r²SCAN run on a-InGaZnO4 (cooling rate 3 K/ps), O atom (bonded to 3 In and 1 Ga; 3.40 Å from the defect) at an O vacancy with one H 2.9 Å away (charge -1; as H on metal; the missing O was bonded to 3 In; the metals nearest to the vacant site are In at 1.9 Å, In at 1.9 Å, In at 2.0 Å, Zn at 2.9 Å and Ga at 3.5 Å) (remark: such values missed their lab check; a learned potential made the glass; metals trap two of the electrons, and in HSE06 such forms are almost never as stable as charge +1; includes a lasting rearrangement of the glass) finished: quadrupole coupling C_Q of ¹⁷O = -2.50 MHz, field-gradient asymmetry η = 0.15
r²SCAN run on N on Si's site with added H near the interface of pseudomorphic Si0.75Ge0.25 on Si(001), 3.1 Å into the Si0.75Ge0.25 from interface 1 (remark: one site in one model; this method missed its lab check) finished: Si-H bond length (charge state 0) = 1.472 Å, harmonic Si-H stretch wavenumber (charge state 0) = 2273 cm-1, anharmonic Si-H stretch wavenumber (charge state 0) = 2184 cm-1, harmonic Si-D stretch wavenumber (charge state 0) = 1635 cm-1, anharmonic Si-D stretch wavenumber (charge state 0) = 1590 cm-1
PBEsol (partly with r2SCAN force constants) + T-matrix run on germanium, boron in an interstitial position (B_i), charge -1 (remark: not checked against measurements; rough, as its electronic state depends on the k-points; the host's gap nearly or wholly closes in this functional; sensitive to a small gap between the defect's levels) finished: lowest resonant phonon-scattering frequency (sharp or broad, from the scattering phase shifts) = 1.5 THz
HSE06 ΔSCF on r2SCAN+rVV10 geometries run on (0001) face of AlN with three quarters of its outermost aluminum atoms bound to NH2 and the remainder to NH3, surface N atom (bonded to 2 H, and to C of the adsorbate; accepting an H bond from N, donating an H bond to N; 1.8 Å above the adsorbate-free surface's top heavy atom) beside reacted CO2 (turned into CH2NO2 (with NH2 from the slab, on Al)), coverage 1.00 per nm² (remark: its lab check passed, but had no case like this; the slab has an unscreened polarization field; the slab's own field lowers the top's lines by roughly 0.55 eV against the substrate's; other products may be lower) finished: core-level N 1s binding energy (from the vacuum level of the adsorbate-free surface, calibrated to one measured line) = 403.66 eV, core-level N 1s binding-energy shift (relative to the substrate's own line) = 2.91 eV
HSE06 run on bixbyite In2O3 [Ia-3], C on O's site next to interstitial H, charge 0, spin 1/2, about C1 symmetry, nucleus: In with 5 O at 2.12 to 2.22 Å, 1 H at 2.21 Å and 1 C at 2.48 Å, 2.48 Å from the atom with the most spin (remark: this charge is never the stable one) finished: quadrupole coupling eQVzz/h of ¹¹⁵In = 199 MHz, field-gradient asymmetry η = 0.19, net spin on the atom (in its Voronoi cell) = 0.028 electrons, net s spin on the atom (in its PAW sphere) = 0.002 electrons, net p spin on the atom (in its PAW sphere) = 0.014 electrons, net d spin on the atom (in its PAW sphere) = 0.011 electrons
G0W0@ωB97X-D3(BJ)//ωB97X-D3(BJ) run on gaseous SiCl2(OiPr), name: dichloro(isopropoxo)silicon (remark: not checked against measurements) finished: binding energy of occupied level 7 (counted from the highest, with levels of like energy grouped) = 12.8 eV, binding energy of occupied level 8 (counted from the highest, with levels of like energy grouped) = 13.1 eV, binding energy of occupied level 9 (counted from the highest, with levels of like energy grouped) = 13.4 eV, binding energy of occupied level 10 (counted from the highest, with levels of like energy grouped) = 13.7 eV, binding energy of occupied level 11 (counted from the highest, with levels of like energy grouped) = 14.0 eV, binding energy of occupied level 12 (counted from the highest, with levels of like energy grouped) = 14.3 eV
r²SCAN run on amorphous InGaZnO_x (In/Ga/Zn molar ratio 1/4/1), O atom (bonded to 1 In and 2 Ga; 2.88 Å from the defect) at an O vacancy (charge +2; the missing O was bonded to 1 In, 1 Ga and 1 Zn; nearest metals Ga at 2.0 Å, Zn at 2.3 Å, In at 2.8 Å, Ga at 3.1 Å and Zn at 3.1 Å) (remark: not checked against measurements; a learned potential made the glass; includes a lasting rearrangement of the glass; without the cell's charged background, about 0.2 eV higher per unit of positive charge; with the core hole its sign may differ) finished: initial-state O 1s binding-energy shift (relative to its element's mean in the defect-free film) = 0.50 eV, initial-state O 1s binding-energy shift (relative to the same atom without the defect) = 0.35 eV
HSE06 run on disilicon dinitride oxide [Cmc21], migration of the argon interstitial, path: the lowest for long-range travel along one line, charge 0 (remark: not checked against measurements) finished: migration barrier = 0.77 eV, migration volume (positive if pressure raises the barrier) = 1.3 Å³, slope of the migration barrier with tensile biaxial strain in the (001) plane = -56 meV/%, slope of the migration barrier with tensile strain under uniaxial stress along [100] = 4 meV/%